crystal  space group  case  method  remark  result
polar orthorhombic (Pca21) Hf0.5Zr0.5O2 with Ce on 12.5% of the cation sites  -  (001) film at +2% biaxial strain, one quasi-random Hf14Zr14Ce4O64 cell  PBEsol  not checked against measurements  mean static dielectric constant at fixed strain 29.9; static dielectric constant normal to the film at fixed strain 31.0; ε_∞ (mean) 5.67; clamped static relative permittivity along a (long axis) 25.0; static dielectric tensor component ε_22 at constant strain 33.6; static dielectric tensor component ε_33 at fixed strain, with 3 along the polar axis c 31.0
amorphous In-Ga-Zn oxide (In:Ga:Zn = 2:2:1)  -  O atom (bonded to 1 In, 1 Ga and 1 Zn at 1.80 to 2.05 Å), defect-free, quenched sample 3  HSE06 on r2SCAN geometries  such values missed their lab check; a learned potential made the glass  ¹⁷O quadrupole coupling constant (C_Q) 5.57 MHz
gas-phase dissociative ionization e⁻ + CF3OCF=CF2 → CF3O⁺ (much stretched) + C2F3 + 2 e⁻  -  parent molecule: perfluoro(methyl vinyl ether)  r2SCAN-D4//ωB97X-D3(BJ)  DFT may falsely share the charge between the ion's pieces  thermodynamic threshold energy at 0 K 17.21 eV
bare Ru(0001) surface  -  reaction MoO2Cl2 → MoOCl2* + O* at a full inhibitor layer of trimethoxy(propyl)silane (bound by Si(nPr)(OMe)3 → SiC6H15O3* + ½ H2; 1.9 per nm²), 1.57 nm² supercell, gas pressure 10 Pa  transition-state theory on rev-vdW-DF2//r2SCAN+rVV10  not checked against measurements; from a constrained structure, not a true saddle; the adsorbed precursor is ionized, so this holds only at about one per cell; the inhibitors move aside, over an unknown barrier; the product can fall back, so it assumes a further step that takes 1 s; the top may be a constrained point on the way into the layer; with estimated vibrations  log10 of the net rate per site in s⁻¹ at 250 °C, for this reaction in the absence of competing ones 4.1; log10 of the net rate per site in s⁻¹ at 400 °C, for this reaction in the absence of competing ones 2.4; log10 of the net rate per site in s⁻¹ at 550 °C, for this reaction in the absence of competing ones -0.5
a single Cu adatom on W(110) with Co in a quarter of its top layer  -  -  PBEsol  the added element's arrangement is assumed  d_TS(ad–W), shortest, lowest-barrier hop 2.46 angstrom; Δz from the clean surface's topmost atom, at the saddle point of the hop with the lowest activation energy 2.05 angstrom; Bader charge in the transition state (TS) of the easiest hop -0.19 e; unsigned Hirshfeld spin moment of the adatom in the transition state for the easiest hop 0.00 μB
CH₃C(CH₃)N* → CH₃C(CH₂)N* + H* on the Si-terminated (101̄1) surface of hexagonal MoSi₂  -  -  optB88-vdW//rev-vdW-DF2  the same calculation in rev-vdW-DF2 missed its lab check  E_a from the adsorbed reactant 1.20 eV
hexagonal gallium(III) nitride  -  native nitrogen interstitial (Nᵢ), spin state with total moment 2 μB for defect charge +1 and 1 μB for defect charge 0  DD-r2SCAN  from an extrapolated curve; such barriers missed their lab check, and real ones can be far lower  classical h⁺ capture barrier (CCD curve crossing, q_initial = 0) 0.41 eV
an isolated pair of neutral Tl and Bi atoms  -  lowest electronic state found, relative to the separate atoms  scalar-relativistic MP2  not checked against measurements  interatomic potential energy U(r) at r = 1 Å 443.7 eV; interatomic potential energy U(r) at r = 1.1 Å 283.3 eV
Mg-doped wurtzite BeO with Mg on 41.7% of cation sites  -  no applied stress, one SQS realization with cell contents Be₂₈Mg₂₀O₄₈  r2SCAN+rVV10  -  mean Born effective charge of Be, ⊥ c 1.82 e; mean Z*_zz of Be (z ∥ c) 1.85 e; mean Born effective charge of Mg, ⊥ c 1.87 e; mean Z*_zz of Mg (z ∥ c) 2.01 e; mean Born effective charge of O, ⊥ c -1.84 e; mean Z*_zz of O (z ∥ c) -1.92 e
wurtzite zinc(II) oxide  P6₃mc  oxygen divacancy (v_O–v_O), spin state with total moment 1 μB for defect charge +3 and 0 μB for defect charge +2  r²SCAN  one charge is never the lowest (negative U); the pair isn't bound at some charges; one charge would lose its carrier to a band; from an extrapolated curve; such values missed their lab check  structural relaxation energy of the q = +3 state from the atomic positions of the q = +2 state 0.67 eV; Huang–Rhys factor in charge state +3, starting from the geometry of charge state +2 46
RuAl  Pm-3m  Ag migration by the vacancy mechanism, on Al's site, paired with a vacancy of Al  RPBE on r2SCAN geometries  not checked against measurements; a structure wasn't relaxed in its final electronic state; a lower, disordered structure isn't counted; an upper bound; activation energies built on it missed their lab check  3D migration barrier 3.14 eV; maximum saddle-point energy of the dopant-moving jumps, with the lowest dopant–vacancy pair as zero 0.73 eV
amorphous indium gallium zinc oxide with an atomic ratio of In:Ga:Zn = 4:1:1  -  In atom (bonded to 5 O; to 6 O without the defect; 2.61 Å from the defect) at interstitial H (charge +1; as a hydroxyl; nearest metals Zn at 2.3 Å, In at 2.6 Å, Ga at 2.7 Å, In at 2.7 Å and In at 2.9 Å)  r²SCAN  such values missed their lab check, which had only other elements; a learned potential made the glass; includes a lasting rearrangement of the glass  ¹¹⁵In NQCC (C_Q) 201 MHz; η_Q 0.31
Ta  Im-3m  randomly placed interstitial C atoms, 12.0 per 100 lattice sites  PBEsol  -  closest C···C contact 2.82 angstrom; d_min(C–Ta) 1.96 angstrom; closest Ta···Ta contact 2.52 angstrom
Si_Al at the Σ3 (112)[11̄0] STGB in CsCl-type NiAl  -  substituted for the most compressed Al atom, one solute atom per 0.80 nm² of grain boundary  r²SCAN  not checked against measurements  segregation energy relative to a substitutional site in bulk NiAl (negative = favorable segregation) -0.03 eV
cleavage of the PO(OH)₂–OH bond in gas-phase H₃PO₄  -  parent molecule: phosphoric acid  ωB97M-V//ωB97X-D3(BJ)  not checked against measurements  dissociation energy at 0 K 5.18 eV
clean AlAs(110)  -  reaction In (adatom) + Al (top layer) → In (top layer) + Al (adatom) (incorporation of an adatom), 1.36 nm² cell  RPBE//r2SCAN+rVV10  not checked against measurements  energy of incorporation, negative when favorable 1.04 eV
NiCp2 adsorbed on hydroxylated monoclinic HfO2(-111), with 2.3 terminal OH and 2.3 bridging OH per nm²  -  0.76 intact molecules per nm²  ωB97M-V//r2SCAN+rVV10  not checked against measurements  adsorption energy E_ads (negative = exothermic) -0.95 eV
monoclinic gallia  -  substitutional arsenic on the oxygen site (As_O), at the O site with 3 Ga neighbors (average distance 1.91 Å), spin moment 1 μB in the 0 charge state and 0 μB in the -1 charge state  DD-r2SCAN  one charge is never the lowest (negative U)  (-/0) CTL above the VBM 3.68 eV; (-/0) CTL below the CBM 1.86 eV
the gas-phase dissociative ionization e⁻ + MoHCl → MoCl + H⁺ + 2 e⁻  -  -  r2SCAN-D4//ωB97X-D3(BJ)  not checked against measurements  thermodynamic threshold energy at 0 K 16.05 eV
non-crystalline SiO₂ with 4.1 surface OH groups per square nanometer  -  reaction O-H* + MoCp2H2 → O-MoH(C5H5)2* + H2 (MoCp2H2 = bis(cyclopentadienyl)dihydridomolybdenum) at a full inhibitor layer of (dimethylamino)trimethylsilane (bound by SiMe3(NMe2) + H* → SiC3H9* + C2H7N; 2.8 per nm²), 1.45 nm² supercell, gas pressure 10 Pa  transition-state theory on r2SCAN+rVV10  not checked against measurements; from a constrained structure, not a true saddle; one patch of a glass that a learned potential made; the slab has a lower form; with estimated vibrations  log10 of the net rate per site in s⁻¹ at 150 °C, for this reaction in the absence of competing ones -37.0; log10 of the net rate per site in s⁻¹ at 250 °C, for this reaction in the absence of competing ones -30.0; log10 of the net rate per site in s⁻¹ at 350 °C, for this reaction in the absence of competing ones -25.2
bare TiN(100)  -  inhibitor layer of 1,3-dimethylimidazol-2-ylidene (bound by IMe → C5H7N2* + ½ H2), 1.78 nm² cell  r2SCAN+rVV10  this method missed its lab check on layers' densities and losses  reaction energy per additional molecule on increasing the coverage from 0 to 0.6 nm⁻² -1.47 eV; reaction energy per additional molecule on increasing the coverage from 0.6 to 1.1 nm⁻² -1.61 eV; reaction energy per additional molecule on increasing the coverage from 1.1 to 1.7 nm⁻² -1.61 eV; reaction energy per additional molecule on increasing the coverage from 1.7 to 2.2 nm⁻² -1.65 eV; reaction energy per additional molecule on increasing the coverage from 2.2 to 2.8 nm⁻² -1.64 eV; reaction energy per additional molecule on increasing the coverage from 2.8 to 3.4 nm⁻² -1.45 eV
β-ZrF₄(100) bearing one additional ZrF₄ unit  -  reaction Zr* + 4 F* + 4 CH4(g) → Zr(CH3)4(g) + 4 HF(g) at the added Zr atom (originally bonded to 6 F), 1.54 nm² surface cell  RPBE//r2SCAN+rVV10  r2SCAN+rVV10 missed its lab check on which materials etch  overall reaction energy, normalized per atom removed 9.57 eV
amorphous indium gallium zinc oxide with an atomic ratio of In:Ga:Zn = 2:1:1  -  O atom (neighbours Ga at 1.96 Å (which has 5 O), In at 2.03 Å (5 O), In at 2.18 Å (5 O), In at 2.35 Å (6 O)), no defects, quench #1, broadening = 1 eV, energy calibrated to expt. ZnO peak  r2SCAN with a full core hole  such values missed their lab check; a learned potential made the glass  X-ray absorption onset E_onset at the O K edge (0.25 Mb criterion) 531.81 eV; spectral centroid E_c of the oxygen K-edge absorption in the range 528 to 548 eV 538.56 eV; energy of the 1st of 5 peaks in the oxygen K-edge X-ray absorption spectrum 533.0 eV; energy of the 2nd of 5 peaks in the O K-edge XANES 534.8 eV; O K-edge absorption peak energy (3rd of 5 peaks) 537.1 eV; E_peak (O K-edge XAS, peak 4 of 5) 538.8 eV
aqueous reaction SiH(SiH₃)₂-OH + HF (Si–O cleavage, silicon cluster model)  -  3 additional explicit water molecules, 1 M etchant, associative mechanism  r2SCAN-D4/SMD//B3LYP-D4  this method missed its lab check; the change with temperature is unreliable  log10 of the pseudo-first-order Eyring rate constant per bond in s⁻¹ at 80 °C and 1 mol/L etchant 3.5